Simulation summary

When aqueous-phase scission of the silicon–oxygen bond in SiF3-OSi(OH)3 (a molecular model for SiO2) by the OH⁻ ion (1 M etchant, 3 more waters treated explicitly, associative channel) is calculated with ωB97M-V/SMD//B3LYP-D4 (remark: this method missed its lab check; the vibrations don't confirm a saddle), the electronic energy of the first saddle point (Si–O bond making with H transfer) relative to the separated-reactant asymptote is -96.9 kJ mol⁻¹.